compound; space group; system; functional; remark; ionization potential [eV]
Pb2CdSSe2; Imm2; (010)-oriented surface, 8.9 Å thick; DFT (LDA); -; 4.75
Th2N2Se; P-3m1; (11-20)-oriented surface, 4.0 Å thick; HISS; -; 4.89
GaAl2As3; P63mc; (10-10)-oriented surface, 10.4 Å thick; DFT (LDA); -; 5.37
TiSnS4; Imma; (110) surface, 7.5 Å film; DFT-PBEsol; -; 6.10
Ba2CdAsBi; Cmc21; (110)-oriented surface, 18.3 Å thick; DFT (LDA); -; 2.33
Rb2PdF3Cl; Amm2; (110)-oriented surface, 7.1 Å thick; DFT-r2SCAN; -; 5.07
CsNaMgO2; C2/c; (001)-oriented surface, 9.7 Å thick; SCAN+rVV10; -; 3.29
InSbGeTe4; R3m; free-standing 2D crystal, 2L; SCAN; doubtful; 4.48